Computed values

Formula; System; Theory; Remark; ω_max(Γ) [cm^-1]
1T-tantalum(IV) selenide; uniaxial strain ∥ [112̄0]: +1.6%; rVV10; without LO-TO splitting; 247